Computed values

IGZO (InGaZnO$_4$) in P2/m, #10, $\mathrm{F_{i}}$–$\mathrm{Mg_{Zn}}$, Ga and Zn ordered in rows, charge 0, spin 1/2, about C1 symmetry; r2SCAN on HSE06 geometries (remark: a lower, rearranged state exists); summed spin population Σρ(F): 0.04 electrons; summed spin population Σρ(Ga): -0.01 electrons; summed spin population Σρ(In): 0.00 electrons; summed spin population Σρ(Mg): 0.00 electrons; summed spin population Σρ(O): 0.96 electrons; summed spin population Σρ(Zn): 0.02 electrons
monoclinic hafnia in P2$_1$/c, #14, $\mathrm{H_{i}}$–$\mathrm{F_{i}}$, charge +1, spin 1/2, about C1 symmetry; HSE06; summed spin population Σρ(F): 0.08 electrons; summed spin population Σρ(H): 0.00 electrons; summed spin population Σρ(Hf): -0.02 electrons; summed spin population Σρ(O): 0.94 electrons